Computed values

Within DFT (r2SCAN), tantalum nickel iridium silicide (TaNi5IrSi) (space group P4/mmm, No. 123) is found to have a formation energy per atom of -0.4 eV/atom.
barium strontium silver arsenide (BaSrAg2As2) (space group P-3m1, No. 164) was studied in hybrid DFT (HSE06), where its formation energy per atom equals -0.9 eV/atom.
yttrium beryllium boride (YBeB4) (space group Cmmm, No. 65) was studied in DFT (r2SCAN), where its formation energy per atom equals -0.5 eV/atom.
Within DFT (r2SCAN), magnesium nickel oxide (MgNiO2) (space group P4/mmm, No. 123) is found to have a formation energy per atom of -2.1 eV/atom.
MoSi3N4F4 (space group R3m, No. 160) was studied in r2SCAN+rVV10, where its formation energy per atom equals -2.1 eV/atom.
Within r2SCAN+rVV10, AcTe2S (space group Cmcm, No. 63) is found to have a formation energy per atom of -1.5 eV/atom.
RbLuW2O8 (space group P4/nnc) was studied in hybrid DFT (HSE06), where its formation energy per atom equals -2.5 eV/atom.
Within DFT (r2SCAN), PbSO4 (lead sulfate) (space group I-42m, No. 121) is found to have a formation energy per atom of -1.6 eV/atom. When PbSO4 (orthorhombic, Pnma) is measured, the formation enthalpy is -920 kJ/mol.
K3Mo2Br9 (space group P63/m) was studied in r2SCAN+rVV10, where its formation energy per atom equals -1.3 eV/atom.
Within DFT (r2SCAN), beryllium aluminum oxide (Be2Al2O5) (space group C2/c, No. 15) is found to have a formation energy per atom of -3.1 eV/atom.
CsBF4 (cesium tetrafluoroborate) (space group I-42m, No. 121) was studied in r2SCAN+rVV10, where its formation energy per atom equals -3.3 eV/atom. In experiments on CsBF4 (Pnma), the formation enthalpy is -1887.8 kJ/mol, or -3.261 eV/atom (298 K).
Within DFT-PBE, Li2WO4 (lithium tungstate) (space group Fddd, No. 70) is found to have a formation energy per atom of -2.3 eV/atom. Experiment gives Li2WO4 (trigonal, R-3) a formation enthalpy of -1604 kJ/mol.
Within r2SCAN+U, Li2Fe2(SO4)2F3 (space group P1) is found to have a formation energy per atom of -2.0 eV/atom.
Within r2SCAN+rVV10, cesium cadmium ruthenium telluride (Cs2CdRuTe4) (space group I-42m, No. 121) is found to have a formation energy per atom of -0.6 eV/atom.
cadmium indium chromium sulfide (CdInCrS4) (space group Imma, No. 74) was studied in DFT (r2SCAN), where its formation energy per atom equals -0.9 eV/atom.
Within DFT (r2SCAN), vanadium aluminum boride (VAlB) (space group Cmcm, No. 63) is found to have a formation energy per atom of -0.6 eV/atom.
Within DFT (r2SCAN), YFe6Ga6 (space group Immm) is found to have a formation energy per atom of -0.3 eV/atom.
Tl2CuFeF6 (space group Fm-3m) was studied in r2SCAN+rVV10, where its formation energy per atom equals -2.1 eV/atom.
imiterite (HgAg2S2) was studied in DFT (r2SCAN), where its formation energy per atom equals -0.2 eV/atom.
Within DFT (r2SCAN), potassium tantalum selenide (KTaSe3) (space group P21/c, No. 14) is found to have a formation energy per atom of -1.1 eV/atom.
Within r2SCAN0, CsB2F7 (space group P1, No. 1) is found to have a formation energy per atom of -3.3 eV/atom.
lanthanum copper iodide (La2CuI2) (space group R-3m, No. 166) was studied in r2SCAN+D3, where its formation energy per atom equals -0.9 eV/atom.
Pd3I4Cl2 (space group I4122) was studied in DFT-PBE, where its formation energy per atom equals -0.3 eV/atom.
Within DFT (r2SCAN), BeCdHgP3N7 (space group R3m, No. 160) is found to have a formation energy per atom of -0.1 eV/atom.
vanadium rhenium fluoride (V3Re2F15) (space group C2, No. 5) was studied in r2SCAN+U, where its formation energy per atom equals -2.7 eV/atom.
Within r2SCAN+D4, tolbachite (copper(II) chloride) (space group C2/m, No. 12) is found to have a formation energy per atom of -0.8 eV/atom. In experiments on it, the formation enthalpy is -220.1 kJ/mol (298 K).
chalcopyrite CuGaSe2 (space group I-42d) was studied in hybrid DFT (HSE06), where its formation energy per atom equals -0.6 eV/atom. In the lab, it shows a formation enthalpy of -316.6 kJ/mol.
Within DFT-PBE, Dy3MgRh3 (space group R-3) is found to have a formation energy per atom of -0.7 eV/atom.
Ba2BiRuO6 (space group R-3) was studied in DFT (r2SCAN), where its formation energy per atom equals -2.0 eV/atom.
Within DFT (r2SCAN), nickel chromium selenide (NiCr2Se4) (space group C2/m, No. 12) is found to have a formation energy per atom of -0.7 eV/atom.
Li4P2Se6 (space group C2/m, No. 12) was studied in r2SCAN+D4, where its formation energy per atom equals -0.8 eV/atom.
Within DFT (r2SCAN), filled skutterudite Fe4LaSb12 is found to have a formation energy per atom of -0.1 eV/atom.